First-principles data

[r²SCAN+rVV10] chalcopyrite CuInSe2 [I-42d]: magnetic moment per atom = 0.00 μB per atom
[r²SCAN] NaAcSe2 [R-3m]: magnetic moment per atom = 0.00 μB per atom
[r²SCAN+rVV10] orthorhombic perovskite barium titanium oxide: magnetic moment per atom = 0.00 μB per atom
[r²SCAN+rVV10] Tl3ErBr6 [C2] (remark: 4f moments left out): magnetic moment per atom = 0.00 μB per atom
[r²SCAN] Br4ErK [No. 13] (remark: 4f moments left out): magnetic moment per atom = 0.00 μB per atom
[GGA-PBE] trigonal BaSi2 [P-3m1]: magnetic moment per atom = 0.00 μB per atom
[r²SCAN] Ge2LaPd [No. 63]: magnetic moment per atom = 0.00 μB per atom
[r²SCAN] CCl2N2Sr2 [No. 12]: magnetic moment per atom = 0.00 μB per atom
[r²SCAN] BaErFO2 [No. 62] (remark: 4f moments left out): magnetic moment per atom = 0.00 μB per atom
[GGA-PBE] Ca2AuN [Cmcm]: magnetic moment per atom = 0.00 μB per atom
[r²SCAN] Bi4Ho2Ni [No. 115] (remark: 4f moments left out): magnetic moment per atom = 0.00 μB per atom
[r²SCAN+rVV10] ReRhZr2 [No. 225]: magnetic moment per atom = 0.00 μB per atom
[r²SCAN] AlH2O6P2Rb [No. 164]: magnetic moment per atom = 0.00 μB per atom
[r²SCAN] Na2O6SnTe [No. 182]: magnetic moment per atom = 0.00 μB per atom
[r²SCAN+rVV10] Cl4Rb3Tl [No. 229]: magnetic moment per atom = 0.00 μB per atom
[r²SCAN] SrCdP2O7 [P21/c]: magnetic moment per atom = 0.00 μB per atom